{"formula": "trimethylsilylated α-cristobalite SiO₂(101) (2.4 OSiMe3/nm², 2.4 OH/nm²)", "case": "C atom (in C5H10O2; bonded to 2 O and C, and to C of the surface) of reacted tBuCOOH (turned into C6H13O2 (with CH3 from the slab, on Si)), coverage 0.61 × 10¹⁴ cm⁻²", "xc": "r²SCAN ΔSCF on r²SCAN+rVV10 geometries", "remark": "not checked against measurements; one of several forms of this termination; other products may be lower", "core-level C 1s binding-energy shift (relative to C bonded to 2 O and C in gaseous tBuCOOH) [eV]": -1.60, "initial-state part of the C 1s shift (relative to C bonded to 2 O and C in gaseous tBuCOOH) [eV]": -0.14, "final-state (screening) part of the C 1s shift (relative to C bonded to 2 O and C in gaseous tBuCOOH) [eV]": -1.46}
{"formula": "uncovered (110) face of molybdenum", "case": "C atom (in C2H5; bonded to 3 H and C, and to Mo of the surface) of reacted AlEt3 (split into C4H10Al (on Mo) and C2H5 (on Mo)), coverage 0.89 × 10¹⁴ cm⁻²", "xc": "RPBE ΔSCF on r²SCAN+rVV10 geometries", "remark": "not checked against measurements; other products may be lower", "core-level C 1s binding-energy shift (relative to C bonded to 3 H and C in gaseous AlEt3, after adding the adsorbate-free surface's work function) [eV]": -0.60}
{"formula": "amorphous InGaZnO₄ with a surface OH density of 6.9 nm⁻²", "case": "C atom (bonded to 2 H, C and Ga; one of 3 alike) of intact adsorbed GaEt3, coverage 0.86 × 10¹⁴ cm⁻²", "xc": "r²SCAN ΔSCF on r²SCAN+rVV10 geometries", "remark": "not checked against measurements; one small patch, and a learned potential made the glass; the surface is metastable, as it has a lower form", "core-level C 1s binding-energy shift (relative to C bonded to 2 H, C and Ga in gaseous GaEt3) [eV]": -1.33, "initial-state part of the C 1s shift (relative to C bonded to 2 H, C and Ga in gaseous GaEt3) [eV]": -0.48, "final-state (screening) part of the C 1s shift (relative to C bonded to 2 H, C and Ga in gaseous GaEt3) [eV]": -0.85}
{"formula": "bare W(110)", "case": "C atom (in C4F3; bonded to F and C, and to 2 W of the surface) of reacted hexafluorobutadiene (split into 3 × F (on W) and C4F3 (on W)), coverage 0.88 per nm²", "xc": "RPBE ΔSCF on r²SCAN+rVV10 geometries", "remark": "not checked against measurements; other products may be lower", "C 1s core-level shift (CLS) referenced to C with 2 F and one C as neighbors in the free C₄F₆ molecule, with the surface's pre-adsorption work function added [eV]": -5.75}
{"formula": "hydroxylated m-HfO₂(1̄11) slab with 2.3 singly coordinated and 2.3 bridge-bonded OH groups per nm² of surface", "case": "C atom (bonded to 3 H and Si; one of 3 alike) of intact adsorbed SiMe3(OEt), coverage 0.76 × 10¹⁴ cm⁻²", "xc": "HSE06 ΔSCF on r²SCAN+rVV10 geometries", "remark": "not checked against measurements", "core-level C 1s binding-energy shift (relative to C bonded to 3 H and Si in gaseous SiMe3(OEt)) [eV]": -0.53}
{"formula": "(0001)-oriented α-Al₂O₃ with its surface hydroxylated to 15.3 bridging OH per nm²", "case": "C atom (in C10H24MoN3; bonded to 3 H and C; one of 6 alike) of the adsorbed product of the step O-H* + Mo(NtBu)2(NMe2)2 → O-Mo(NtBu)2(NMe2)* + HNMe2, coverage 0.73 × 10¹⁴ cm⁻²", "xc": "PBEsol ΔSCF on r²SCAN+rVV10 geometries", "remark": "not checked against measurements; the product may have lower forms", "core-level C 1s binding-energy shift (relative to C bonded to 3 H and C in gaseous Mo(NtBu)2(NMe2)2) [eV]": -0.61}
{"formula": "clean (110)-oriented RuAl surface", "case": "C atom (in C10H9Co2O4; bonded to 2 C and 2 Co) of reacted dicobalt hexacarbonyl tert-butylacetylene (split into C10H9Co2O4 (on Al and Ru), 2 × CO (on Ru) and H (on Ru)), coverage 1.00 × 10¹⁴ cm⁻²", "xc": "r²SCAN ΔSCF on r²SCAN+rVV10 geometries", "remark": "not checked against measurements; other products may be lower", "core-level C 1s binding-energy shift (relative to C bonded to 2 C and 2 Co in gaseous CCTBA, after adding the adsorbate-free surface's work function) [eV]": -2.18, "initial-state part of the C 1s shift (relative to C bonded to 2 C and 2 Co in gaseous CCTBA, after adding the adsorbate-free surface's work function) [eV]": 0.12, "final-state (screening) part of the C 1s shift (relative to C bonded to 2 C and 2 Co in gaseous CCTBA, after adding the adsorbate-free surface's work function) [eV]": -2.30}
{"formula": "clean (101̄0)-oriented AlN surface", "case": "C atom (in C3H9Si; bonded to 3 H and Si, and to Al of the surface) of reacted SiMe3Cl (split into C3H9Si (on Al and N) and Cl (on Al)), coverage 1.08 × 10¹⁴ cm⁻²", "xc": "PBEsol ΔSCF on r²SCAN+rVV10 geometries", "remark": "not checked against measurements; other products may be lower", "C 1s BE shift referenced to C attached to 3 H and one Si in chlorotrimethylsilane vapor [eV]": -0.43}
{"formula": "Ru(0001) slab with an ordered (2×2) overlayer of O adatoms in threefold hcp positions (¼ monolayer)", "case": "C atom (bonded to H and 2 C; one of 3 alike) of intact adsorbed pyridine, coverage 0.99 × 10¹⁴ cm⁻²", "xc": "r²SCAN ΔSCF on r²SCAN+rVV10 geometries", "remark": "not checked against measurements", "core-level C 1s binding-energy shift (relative to C bonded to H and 2 C in gaseous pyridine, 1.39 and 1.39 Å from its heavy neighbours, after adding the adsorbate-free surface's work function) [eV]": -0.75, "initial-state part of the C 1s shift (relative to C bonded to H and 2 C in gaseous pyridine, 1.39 and 1.39 Å from its heavy neighbours, after adding the adsorbate-free surface's work function) [eV]": 1.48, "final-state (screening) part of the C 1s shift (relative to C bonded to H and 2 C in gaseous pyridine, 1.39 and 1.39 Å from its heavy neighbours, after adding the adsorbate-free surface's work function) [eV]": -2.23}
{"formula": "(111) surface of iridium with 25% of its fcc hollows occupied by oxygen in a 2×2 superstructure", "case": "C atom (bonded to 3 H and O) of intact adsorbed SiMe3(OMe), coverage 0.98 × 10¹⁴ cm⁻²", "xc": "RPBE ΔSCF on r²SCAN+rVV10 geometries", "remark": "not checked against measurements; a bond of the surface opens", "core-level C 1s binding-energy shift (relative to C bonded to 3 H and O in gaseous SiMe3(OMe), after adding the adsorbate-free surface's work function) [eV]": -0.98}
{"formula": "4H-SiC", "case": "pair made of a P atom occupying a C lattice site and a native C interstitial, 4H polytype, charge -1, on the C site with 4 Si at 1.88 to 1.90 Å, atom: C with 1 C at 1.47 Å and 3 Si at 1.70 to 1.93 Å, part of the defect", "xc": "HSE06 ΔSCF on r²SCAN geometries", "remark": "such values missed their lab check", "C 1s core-level binding energy shift relative to the average over C sites in the perfect crystal [eV]": -2.39}
{"formula": "uncovered (111) face of rhodium", "case": "C atom (bonded to H, C and N, and to Rh of the surface; one of 2 alike) of intact adsorbed pyrrole, coverage 1.01 × 10¹⁴ cm⁻²", "xc": "r²SCAN ΔSCF on r²SCAN+rVV10 geometries", "remark": "not checked against measurements", "core-level C 1s binding-energy shift (relative to C bonded to H, N and C in gaseous pyrrole, after adding the adsorbate-free surface's work function) [eV]": -0.32, "initial-state part of the C 1s shift (relative to C bonded to H, N and C in gaseous pyrrole, after adding the adsorbate-free surface's work function) [eV]": 2.66, "final-state (screening) part of the C 1s shift (relative to C bonded to H, N and C in gaseous pyrrole, after adding the adsorbate-free surface's work function) [eV]": -2.98}
{"formula": "pristine (010) facet of Pnma NiSi (smallest lattice constant b)", "case": "C atom (in C4H10AlO; bonded to 3 H and Al) of reacted AlMe2(OiPr) (split into C4H10AlO (on Ni and Si) and CH3 (on Si)), coverage 0.44 × 10¹⁴ cm⁻²", "xc": "r²SCAN ΔSCF on r²SCAN+rVV10 geometries", "remark": "not checked against measurements; the thin slab distorts; the surface is metastable, as it has a lower form; other products may be lower", "binding-energy shift of the C 1s photoelectron peak, vacuum-referenced by adding the adsorbate-free surface's work function, relative to C attached to 3 H and one Al in gas-phase Me2AlOiPr [eV]": -1.59, "initial-state part of the C 1s shift (relative to C bonded to 3 H and Al in gaseous AlMe2(OiPr), after adding the adsorbate-free surface's work function) [eV]": 0.55, "final-state (screening) part of the C 1s shift (relative to C bonded to 3 H and Al in gaseous AlMe2(OiPr), after adding the adsorbate-free surface's work function) [eV]": -2.14}
{"formula": "Si0.5Ge0.5(100), with OH on each dimer's Si and H on its Ge, on alternate sides of the row", "case": "C atom (in C5H8O2; bonded to O and 2 C) of reacted acetylacetone (enol) (inserted into a surface Ge-Si bond), coverage 0.82 per nm²", "xc": "PBEsol ΔSCF on r²SCAN+rVV10 geometries", "remark": "not checked against measurements; one random arrangement of the alloy; other products may be lower; less sure, as electrons probably drifted into a level that the hole pulls down", "EB(C 1s) − EB(C 1s of Hacac gas, site bonded to O and 2 C with heavy atoms at 1.31, 1.38 and 1.49 Å) [eV]": -2.20}
{"formula": "bare NiAl(110)", "case": "C atom (in CH3; bonded to 3 H, and to Al and 2 Ni of the surface) of reacted ZnMe2 (split into CH3Zn (on Al and Ni) and CH3 (on Al and Ni)), coverage 1.08 per nm²", "xc": "r²SCAN ΔSCF on r²SCAN+rVV10 geometries", "remark": "not checked against measurements; other products may be lower", "core-level C 1s binding-energy shift (relative to C bonded to 3 H and Zn in gaseous ZnMe2, after adding the adsorbate-free surface's work function) [eV]": -0.70, "initial-state part of the C 1s shift (relative to C bonded to 3 H and Zn in gaseous ZnMe2, after adding the adsorbate-free surface's work function) [eV]": 2.36, "final-state (screening) part of the C 1s shift (relative to C bonded to 3 H and Zn in gaseous ZnMe2, after adding the adsorbate-free surface's work function) [eV]": -3.06}
{"formula": "pristine CoSi₂(111) terminated by a complete Si–Co–Si triple layer", "case": "C atom (bonded to 2 H, N and C; one of 4 alike) of intact adsorbed Hf(NEtMe)4, coverage 0.91 × 10¹⁴ cm⁻²", "xc": "r²SCAN ΔSCF on r²SCAN+rVV10 geometries", "remark": "not checked against measurements; the hole is probably overscreened in this small cell; a charge-transfer final state, so the main line may lie higher", "core-level C 1s binding-energy shift (relative to C bonded to 2 H, N and C in gaseous Hf(NEtMe)4, after adding the adsorbate-free surface's work function) [eV]": 0.71, "final-state (screening) part of the C 1s shift (relative to C bonded to 2 H, N and C in gaseous Hf(NEtMe)4, after adding the adsorbate-free surface's work function) [eV]": -1.31}
{"formula": "pristine p(2×2)-reconstructed Si(100) with buckled dimers", "case": "C atom (bonded to 3 H and B; one of 3 alike) of intact adsorbed BMe3, coverage 0.85 × 10¹⁴ cm⁻²", "xc": "PBEsol ΔSCF on r²SCAN+rVV10 geometries", "remark": "not checked against measurements; at best metastable, as a reacted form is lower", "core-level C 1s binding-energy shift (relative to C bonded to 3 H and B in gaseous BMe3) [eV]": -2.26}
{"formula": "TaN(100) (cubic, clean, distorted)", "case": "C atom (in C2H6N; bonded to 3 H and N; one of 2 alike) of reacted SiMe3(NMe2) (split into C3H9Si (on N) and C2H6N (on Ta)), coverage 0.65 × 10¹⁴ cm⁻²", "xc": "PBEsol ΔSCF on r²SCAN+rVV10 geometries", "remark": "not checked against measurements; the thin slab distorts; the surface is metastable, as it has a lower form; the slab is probably too thin, so it may be 0.4 eV off; other products may be lower", "C 1s core-electron binding energy shift (ΔCEBE) from C with 3 H and one N as bonded neighbours in an isolated DMATMS molecule, adsorbate-free work function added [eV]": -1.86}
{"formula": "bare TiN(100)", "case": "C atom (bonded to 3 H and N; one of 6 alike) of intact adsorbed ZrCp(NMe2)3, coverage 0.86 per nm²", "xc": "r²SCAN ΔSCF on r²SCAN+rVV10 geometries", "remark": "not checked against measurements", "C 1s photoemission binding-energy shift ΔEb from the C site bonded to 3 H and N in the gas-phase (C5H5)Zr(NMe2)3 precursor, corrected by adding the surface's pre-adsorption work function [eV]": -1.95, "initial-state part of the C 1s shift (relative to C bonded to 3 H and N in gaseous ZrCp(NMe2)3, after adding the adsorbate-free surface's work function) [eV]": 0.33, "final-state (screening) part of the C 1s shift (relative to C bonded to 3 H and N in gaseous ZrCp(NMe2)3, after adding the adsorbate-free surface's work function) [eV]": -2.28}
{"formula": "a-Si₃N₄ with 4.3 NH₂ sites and 4.3 NH sites per nm² of surface", "case": "C atom (in CO; bonded to O, and to N and Si of the surface) of reacted CO (inserted into a surface Si-N bond), coverage 0.86 × 10¹⁴ cm⁻²", "xc": "r²SCAN ΔSCF on r²SCAN+rVV10 geometries", "remark": "not checked against measurements; one small patch, and a learned potential made the glass; the surface is metastable, as it has a lower form; other products may be lower; less sure, as electrons probably drifted into a level that the hole pulls down", "C 1s binding energy shift relative to C bonded to O in gas-phase CO [eV]": -5.80, "core-hole screening part of the C 1s CLS relative to C bonded to O in an isolated CO molecule [eV]": -4.05}